Calculated properties

Calculations on Fe on Ga's site next to a vacancy of N in wurtzite GaN [P63mc] (charge +3, spin 5/2, about C3v symmetry, nucleus: Ga with 4 N at 1.93 to 1.95 Å, 5.0 Å from the atom with the most spin, mean of 3 alike) with r2SCAN on HSE06 geometries yield a ⁶⁹Ga quadrupole coupling constant of -7.91 MHz and a ∫(ρ↑ − ρ↓) dV over the atom's Voronoi cell of 0.001 electrons.